We ran r2SCAN ΔSCF on Si_Zr in monoclinic zirconia (P21/c) (charge 0, atom: Zr with 7 O at 2.02 to 2.28 Å, 3.9 Å from the defect) (remark: such values missed their lab check, which had only other elements) and found that its core-level Zr 3d binding-energy shift (relative to the perfect crystal) is 0.37 eV, its initial-state part of the Zr 3d shift (relative to the perfect crystal) is 0.40 eV and its final-state (screening) part of the Zr 3d shift (relative to the perfect crystal) is -0.03 eV.